{"compound": "PtCoNi", "space_group": "P3m1, #156", "method": "vdW-DF-C09", "density of states within about 0.2 eV of the Fermi level [states/eV per atom]": 1.143, "spin polarisation near the Fermi level [%]": -66.32, "largest spin moment on one atom [μB]": 1.825}